Computed values

1. W (110), bare, reaction HfCp(NMe2)3 → C11H22HfN3* + H* (by C-H scission; HfCp(NMe2)3 = (cyclopentadienyl)tris(dimethylamido)hafnium) at a full inhibitor layer of (dimethylamino)dimethyl(octyl)silane (bound by SiMe2(nOct)(NMe2) → SiC11H26N* + CH3*; 1.3 per nm²), less one molecule per cell,, 1.48 nm² supercell, gas pressure 10 Pa: transition-state theory on rev-vdW-DF2//r2SCAN+rVV10 (remark: not checked against measurements; assumes that the H is carried off; the inhibitors move aside, over an unknown barrier; with estimated vibrations) common logarithm of the net per-site reaction rate in s⁻¹ at 150 °C, competition from other reactions ignored 3.9, common logarithm of the net per-site reaction rate in s⁻¹ at 250 °C, competition from other reactions ignored 3.8, common logarithm of the net per-site reaction rate in s⁻¹ at 350 °C, competition from other reactions ignored 2.3
2. bare Ru(0001), reaction Ru(tmm)(CO)3 → C7H5O3Ru* + H* (by C-H scission; Ru(tmm)(CO)3 = tricarbonyl(trimethylenemethane)ruthenium) at a full inhibitor layer of butylsilane (bound by SiH3(nBu) → SiC4H10* + H2; 6.3 per nm²), less one molecule per cell,, 1.57 nm² cell, gas at 10 Pa: transition-state theory on rev-vdW-DF2//r2SCAN+rVV10 (remark: not checked against measurements; from a constrained structure, not a true saddle; the final products' energy is unknown; the inhibitors move aside, over an unknown barrier; the reference layer relaxed to a lower form; with estimated vibrations) common logarithm of the net per-site reaction rate in s⁻¹ at 150 °C, competition from other reactions ignored -55.9, common logarithm of the net per-site reaction rate in s⁻¹ at 250 °C, competition from other reactions ignored -45.5, common logarithm of the net per-site reaction rate in s⁻¹ at 350 °C, competition from other reactions ignored -38.3
3. bare TiN(100), reaction C8H10N* + H2 → PhNMe2 + H* at a full inhibitor layer of N,N-dimethylaniline (bound by PhNMe2 → C8H10N* + ½ H2; 2.2 per nm²), 1.78 nm² cell, gas at 10 Pa: transition-state theory on rev-vdW-DF2//r2SCAN+rVV10 (remark: r2SCAN+rVV10 missed its lab check on layers' densities and losses) common logarithm of the net per-site reaction rate in s⁻¹ at 150 °C, competition from other reactions ignored -5.7, common logarithm of the net per-site reaction rate in s⁻¹ at 250 °C, competition from other reactions ignored -4.1, common logarithm of the net per-site reaction rate in s⁻¹ at 350 °C, competition from other reactions ignored -3.1, common logarithm of the net per-site reaction rate in s⁻¹ at 450 °C, competition from other reactions ignored -2.3
4. amorphous HfO₂ with 6.7 OH/nm², reaction O-H* + Si3H8 → O-SiH2(SiH3)* + SiH4, 1.19 nm² supercell, gas pressure 10 Pa: transition-state theory on optB88-vdW//r2SCAN+rVV10 (remark: r2SCAN+rVV10 missed its lab check on sticking probabilities; one patch of a glass that a learned potential made; with estimated vibrations) common logarithm of the net per-site reaction rate in s⁻¹ at 150 °C, competition from other reactions ignored -6.9, common logarithm of the net per-site reaction rate in s⁻¹ at 250 °C, competition from other reactions ignored -6.0, common logarithm of the net per-site reaction rate in s⁻¹ at 350 °C, competition from other reactions ignored -5.4, common logarithm of the net per-site reaction rate in s⁻¹ at 450 °C, competition from other reactions ignored -4.9
5. amorphous SiO2 with 4.1 OH per nm², reaction O-H* + Mo(MeCp)(CO)2(NO) → O-Mo(CO)2(NO)* + MeCpH (Mo(MeCp)(CO)2(NO) = dicarbonyl(methylcyclopentadienyl)(nitrosyl)molybdenum) at a full inhibitor layer of bis(dimethylamino)dimethylsilane (bound by SiMe2(NMe2)2 + H* → SiC4H12N* + C2H7N; 2.1 per nm²), less one molecule per cell,, 1.45 nm² cell, gas at 10 Pa: transition-state theory on HSE06-D3(BJ)//r2SCAN+rVV10 (remark: not checked against measurements; a higher saddle may lie on the way; an unconfirmed saddle; one patch of a glass that a learned potential made; the reference layer relaxed to a lower form; the slab has a lower form; with estimated vibrations) common logarithm of the net per-site reaction rate in s⁻¹ at 150 °C, competition from other reactions ignored -13.8, common logarithm of the net per-site reaction rate in s⁻¹ at 250 °C, competition from other reactions ignored -11.6, common logarithm of the net per-site reaction rate in s⁻¹ at 350 °C, competition from other reactions ignored -10.0
6. Cu (110), bare, reaction [C5H14NSi]* + HfCl4 → Cl* + [C5H14NSi]HfCl3* at a full inhibitor layer of (dimethylamino)trimethylsilane (bound by SiMe3(NMe2) → SiC5H14N* + ½ H2; 1.9 per nm²), 1.08 nm² supercell, gas pressure 10 Pa: transition-state theory on rev-vdW-DF2//r2SCAN+rVV10 (remark: not checked against measurements; from a constrained structure, not a true saddle; the product can fall back, so it assumes a further step that takes 1 s; the top may be a constrained point on the way into the layer; with estimated vibrations) common logarithm of the net per-site reaction rate in s⁻¹ at 150 °C, competition from other reactions ignored -3.1, common logarithm of the net per-site reaction rate in s⁻¹ at 250 °C, competition from other reactions ignored -4.9, common logarithm of the net per-site reaction rate in s⁻¹ at 350 °C, competition from other reactions ignored -6.0
7. Mo (110), bare, reaction MoF6 → MoF4* + F* + F* at a full inhibitor layer of acetylacetone (enol) (bound by Hacac → C5H7O2* + ½ H2; 3.3 per nm²), 1.54 nm² supercell, gas pressure 10 Pa: transition-state theory on optB88-vdW//r2SCAN+rVV10 (remark: not checked against measurements; each molecule is taken to wait as the bound ion; the adsorbed precursor is ionized, so this holds only at about one per cell; the inhibitors move aside, over an unknown barrier; the product can fall back, so it assumes a further step that takes 1 s; with estimated vibrations) common logarithm of the net per-site reaction rate in s⁻¹ at 250 °C, competition from other reactions ignored -6.5, common logarithm of the net per-site reaction rate in s⁻¹ at 400 °C, competition from other reactions ignored -5.8, common logarithm of the net per-site reaction rate in s⁻¹ at 550 °C, competition from other reactions ignored -6.8